Pm-3m TlBr(110) on P-3m1 La2O3(0001); r2SCAN+rVV10; work of separation: 0.52 J m⁻²; shortest distance across the interface: 2.51 Å; interfacial dipole: 0.28 eV